When a Cl atom (in ClF, which has no bond to the surface; bonded to F) of reacted ClF3 (split into ClF2 (with no bond to the surface) and F (on N)) on β-Si3N4(0001) termination carrying 6.0 NH2 + 6.0 NH per nm² (surface coverage 0.67 nm⁻²) is calculated with r²SCAN+rVV10 (remark: other products may be lower), the bond length Cl-F is 1.76 Å and the height above the adsorbate-free surface's top heavy atom is 1.9 Å.